| Formula | System | Method | Remark | Quadrupole coupling C_Q of ¹¹⁵In [MHz] |
|---|---|---|---|---|
| amorphous In-Ga-Zn oxide (In:Ga:Zn = 10:1:1) | In atom (bonded to 6 O at 2.08 to 2.46 Å), defect-free, quenched sample 3 | HSE06 on r²SCAN geometries | such values missed their lab check, which had only other elements; a learned potential made the glass | -306 |